crystal	system	functional	remark	result
OH-terminated amorphous SiO₂ (4.1 OH nm⁻²)	reaction [C4H10O3P]* + Mo(CO)6 → [C4H10O3P]Mo(CO)5* + CO at a full inhibitor layer of butylphosphonic acid (bound by BuPO3H2 + OH* → PC4H10O3* + H2O; 3.4 per nm²), less one molecule per cell,, 1.45 nm² cell, gas at 10 Pa	transition-state theory on HSE06-D3(BJ)//r²SCAN+rVV10	not checked against measurements; an unconfirmed saddle; one patch of a glass that a learned potential made; the slab has a lower form; with estimated vibrations	Arrhenius activation energy Ea with the adsorbed state as initial state, T = 250 °C 1.27 eV; log10 k_fwd (k_fwd in s⁻¹, adsorbed reactant) at 250 °C 0.2; log10 of the reverse rate constant in s⁻¹ at 250 °C 6.7; base-10 logarithm of the reactive sticking coefficient, 250 °C -8.6
amorphous Al2O3 with 7.2 OH per nm²	reaction Mo(CO)6 → Mo(CO)5* + CO at a full inhibitor layer of (dimethylamino)dimethyl(octyl)silane (bound by SiMe2(nOct)(NMe2) + H* → SiC10H23* + C2H7N; 2.7 per nm²), 1.11 nm² cell, gas at 10 Pa	transition-state theory on r²SCAN+rVV10	not checked against measurements; from a constrained structure, not a true saddle; one patch of a glass that a learned potential made; the slab has a lower form; with estimated vibrations	Arrhenius activation energy Ea with the adsorbed state as initial state, T = 250 °C 6.38 eV; log10 of the frequency factor for reaction of the adsorbed molecule in s⁻¹ at 250 °C 12.3; log10 k_fwd (k_fwd in s⁻¹, adsorbed reactant) at 250 °C -49.2; base-10 logarithm of the reactive sticking coefficient, 250 °C -59.8
OH-terminated amorphous TiO₂ (4.1 OH nm⁻²)	reaction O-H* + Ti(NMe2)4 → O-Ti(NMe2)3* + HNMe2 (Ti(NMe2)4 = tetrakis(dimethylamido)titanium) at a full inhibitor layer of butanethiol (bound by BuSH + OH* → C4H9S* + H2O; 2.7 per nm²), less one molecule per cell,, 1.46 nm² cell, gas at 10 Pa	transition-state theory on rev-vdW-DF2//r²SCAN+rVV10	not checked against measurements; one patch of a glass that a learned potential made; with estimated vibrations	Arrhenius activation energy Ea with the adsorbed state as initial state, T = 250 °C 0.43 eV; log10 k_fwd (k_fwd in s⁻¹, adsorbed reactant) at 250 °C 8.9; log10 of the reverse rate constant in s⁻¹ at 250 °C 7.6; base-10 logarithm of the reactive sticking coefficient, 250 °C -0.1
bare Cu(111)	reaction C6H9* + H2 → hexyne + H* at a full inhibitor layer of 3-hexyne (bound by hexyne → C6H9* + ½ H2; 2.7 per nm²), 1.48 nm² cell, gas at 10 Pa	transition-state theory on optB88-vdW//r²SCAN+rVV10	r2SCAN+rVV10 missed its lab check on layers' densities and losses; a higher saddle may lie on the way	Arrhenius activation energy Ea with the adsorbed state as initial state, T = 250 °C 0.80 eV; log10 k_fwd (k_fwd in s⁻¹, adsorbed reactant) at 250 °C 3.9; log10 of the reverse rate constant in s⁻¹ at 250 °C -1.4; base-10 logarithm of the reactive sticking coefficient, 250 °C -9.6
OH-terminated amorphous HfO₂ (6.7 OH nm⁻²)	reaction [C2H3O2]* + Hf(MeCp)2Me(OMe) → Me* + [C2H3O2]Hf(MeCp)2(OMe)* (Hf(MeCp)2Me(OMe) = methoxo(methyl)bis(methylcyclopentadienyl)hafnium) at a full inhibitor layer of acetic acid (bound by AcOH + OH* → C2H3O2* + H2O; 6.7 per nm²), 1.19 nm² cell, gas at 10 Pa	transition-state theory on r²SCAN+rVV10	not checked against measurements; one patch of a glass that a learned potential made; other bonds change too; with estimated vibrations	Arrhenius activation energy Ea with the adsorbed state as initial state, T = 250 °C 1.93 eV; log10 of the frequency factor for reaction of the adsorbed molecule in s⁻¹ at 250 °C 10.8; log10 k_fwd (k_fwd in s⁻¹, adsorbed reactant) at 250 °C -7.7; log10 of the reverse rate constant in s⁻¹ at 250 °C 11.1; log10 of the forward rate per site in s⁻¹ at 250 °C, ignoring the reverse reaction -15.1
H-covered Si₀.₅Ge₀.₅(100)-(2×1) in which both atoms of every dimer carry one H each	reaction Ge-H* + BCl3 → Ge-Cl* + BHCl2, 1.22 nm² cell, gas at 10 Pa	transition-state theory on HSE06-D3(BJ)//r²SCAN+rVV10	r2SCAN+rVV10 missed its lab check on sticking probabilities; one random arrangement of the alloy	Arrhenius activation energy Ea with the adsorbed state as initial state, T = 250 °C 0.46 eV; log10 k_fwd (k_fwd in s⁻¹, adsorbed reactant) at 250 °C 7.2; log10 of the reverse rate constant in s⁻¹ at 250 °C 7.4; base-10 logarithm of the reactive sticking coefficient, 250 °C -5.4
bare TiC(100)	reaction SiMe3(NMe2) → SiMe3* + NMe2* (SiMe3(NMe2) = (dimethylamino)trimethylsilane), 1.21 nm² cell, gas at 10 Pa	transition-state theory on rev-vdW-DF2//r²SCAN+rVV10	this method missed its lab check on sticking probabilities	Arrhenius activation energy Ea with the adsorbed state as initial state, T = 250 °C 1.39 eV; log10 k_fwd (k_fwd in s⁻¹, adsorbed reactant) at 250 °C -2.6; log10 of the reverse rate constant in s⁻¹ at 250 °C -1.4; log10 of the forward rate per site in s⁻¹ at 250 °C, ignoring the reverse reaction -9.2
pristine (100) surface of TiN	reaction MoO2Cl2 → MoO2Cl* + Cl* at a full inhibitor layer of butanal (bound by butanal → C4H7O* + ½ H2; 5.6 per nm²), 1.78 nm² cell, gas at 10 Pa	transition-state theory on rev-vdW-DF2//r²SCAN+rVV10	not checked against measurements; from a constrained structure, not a true saddle; its electronic state is in doubt; the top may be a constrained point on the way into the layer; with estimated vibrations	Arrhenius activation energy Ea with the adsorbed state as initial state, T = 400 °C 1.09 eV; log10 k_fwd (k_fwd in s⁻¹, adsorbed reactant) at 400 °C 4.0; log10 of the forward rate per site in s⁻¹ at 400 °C, ignoring the reverse reaction -5.5
amorphous Si3N4 with 4.3 NH2 and 4.3 NH per nm²	reaction [C2H2O2]H* + RuO4 → [C2H2O2]ORuO2(OH)* at a full inhibitor layer of acetic acid (bound by AcOH + NH2* → C2H3O2* + NH3; 4.3 per nm²), less one molecule per cell,, 1.16 nm² cell, gas at 10 Pa	transition-state theory on HSE06-D3(BJ)//r²SCAN+rVV10	not checked against measurements; its edge-sharing tetrahedra may be unusually reactive; its electronic state is in doubt; one patch of a glass that a learned potential made; the slab has a lower form; with estimated vibrations	Arrhenius activation energy Ea with the adsorbed state as initial state, T = 250 °C 1.19 eV; log10 k_fwd (k_fwd in s⁻¹, adsorbed reactant) at 250 °C 0.4; log10 of the reverse rate constant in s⁻¹ at 250 °C -9.7; base-10 logarithm of the reactive sticking coefficient, 250 °C -10.1
bare Mo(110)	reaction Si(nBu)(OH)3 → C4H11O3Si* + H* (by O-H scission; Si(nBu)(OH)3 = butyltrihydroxysilane), 1.12 nm² cell, gas at 10 Pa	transition-state theory on optB88-vdW//r²SCAN+rVV10	r2SCAN+rVV10 missed its lab check on sticking probabilities; with estimated vibrations	Arrhenius activation energy Ea with the adsorbed state as initial state, T = 250 °C 0.24 eV; log10 k_fwd (k_fwd in s⁻¹, adsorbed reactant) at 250 °C 11.8; log10 of the reverse rate constant in s⁻¹ at 250 °C -4.1; base-10 logarithm of the reactive sticking coefficient, 250 °C 0.0
W (110), bare	reaction WCl5 → WCl4* + Cl* at a full inhibitor layer of acetylacetone (enol) (bound by Hacac → C5H7O2* + ½ H2; 2.7 per nm²), less one molecule per cell,, 1.48 nm² cell, gas at 10 Pa	transition-state theory on r²SCAN+rVV10	not checked against measurements; with estimated vibrations	Arrhenius activation energy Ea with the adsorbed state as initial state, T = 400 °C 0.35 eV; log10 of the frequency factor for reaction of the adsorbed molecule in s⁻¹ at 400 °C 13.2; log10 k_fwd (k_fwd in s⁻¹, adsorbed reactant) at 400 °C 10.6; log10 of the reverse rate constant in s⁻¹ at 400 °C 12.6; log10 of the forward rate per site in s⁻¹ at 400 °C, ignoring the reverse reaction 4.0
4H-SiC(0001), with one OH on each top Si atom	reaction O-H* + MoO2Cl2 → O-MoO2Cl* + HCl, 0.98 nm² cell, gas at 10 Pa	transition-state theory on optB88-vdW//r²SCAN+rVV10	r2SCAN+rVV10 missed its lab check on sticking probabilities; a higher saddle may lie on the way; a lower path may exist; on the hexagonally stacked one of this polytype's two terraces	Arrhenius activation energy Ea with the adsorbed state as initial state, T = 250 °C 0.62 eV; log10 k_fwd (k_fwd in s⁻¹, adsorbed reactant) at 250 °C 4.3; log10 of the reverse rate constant in s⁻¹ at 250 °C 1.7; base-10 logarithm of the reactive sticking coefficient, 250 °C -8.5
OH-terminated amorphous Ta₂O₅ (4.7 OH nm⁻²)	reaction [C2H5O]* + MoCl5 → Cl* + [C2H5O]MoCl4 at a full inhibitor layer of ethanol (bound by EtOH + OH* → C2H5O* + H2O; 4.7 per nm²), less one molecule per cell,, 1.27 nm² cell, gas at 10 Pa	transition-state theory on HSE06-D3(BJ)//r²SCAN+rVV10	not checked against measurements; from a constrained structure, not a true saddle; one patch of a glass that a learned potential made; the slab has a lower form; the top may be a constrained point on the way into the layer; with estimated vibrations	Arrhenius activation energy Ea with the adsorbed state as initial state, T = 400 °C 0.79 eV; log10 k_fwd (k_fwd in s⁻¹, adsorbed reactant) at 400 °C 6.7; base-10 logarithm of the reactive sticking coefficient, 400 °C -1.9
disordered RuO₂ adlayer on Ru(0001) with surface OH coverage of 3.8 per nm² (model of native RuOx on Ru)	reaction O-H* + Ru(tmm)(CO)3 → O-Ru(CO)3(tmm·H)* (Ru(tmm)(CO)3 = tricarbonyl(trimethylenemethane)ruthenium) at a full inhibitor layer of bis(dimethylamino)dimethylsilane (bound by SiMe2(NMe2)2 + H* → SiC4H12N* + C2H7N; 1.9 per nm²), less one molecule per cell,, 1.57 nm² cell, gas at 10 Pa	transition-state theory on rev-vdW-DF2//r²SCAN+rVV10	not checked against measurements; from a constrained structure, not a true saddle; its electronic state is in doubt; one patch of a glass that a learned potential made; the true top may be higher; with estimated vibrations	Arrhenius activation energy Ea with the adsorbed state as initial state, T = 250 °C 0.85 eV; log10 k_fwd (k_fwd in s⁻¹, adsorbed reactant) at 250 °C 4.2; log10 of the forward rate per site in s⁻¹ at 250 °C, ignoring the reverse reaction -3.7
H-passivated Si(100)-2×1 with each dimer atom bonded to one H	reaction Ru(dmbd)(CO)3 → Ru(dmbd)(CO)2* + CO (Ru(dmbd)(CO)3 = tricarbonyl(2,3-dimethylbutadiene)ruthenium), 1.18 nm² cell, gas at 10 Pa	transition-state theory on optB88-vdW//r²SCAN+rVV10	r2SCAN+rVV10 missed its lab check on sticking probabilities; with estimated vibrations	Arrhenius activation energy Ea with the adsorbed state as initial state, T = 250 °C 1.56 eV; log10 k_fwd (k_fwd in s⁻¹, adsorbed reactant) at 250 °C -1.1; log10 of the reverse rate constant in s⁻¹ at 250 °C 5.5; base-10 logarithm of the reactive sticking coefficient, 250 °C -13.0
bare Ru(0001)	reaction [CH2O3S]H* + RuO4 → [CH2O3S]ORuO2(OH)* at a full inhibitor layer of methanesulfonic acid (bound by MeSO3H → CH3SO3* + ½ H2; 5.7 per nm²), 1.57 nm² cell, gas at 10 Pa	transition-state theory on rev-vdW-DF2//r²SCAN+rVV10	not checked against measurements; each molecule is taken to wait as the bound ion; the adsorbed precursor is ionized, so this holds only at about one per cell; with estimated vibrations	Arrhenius activation energy Ea with the adsorbed state as initial state, T = 250 °C 1.44 eV; log10 k_fwd (k_fwd in s⁻¹, adsorbed reactant) at 250 °C -2.5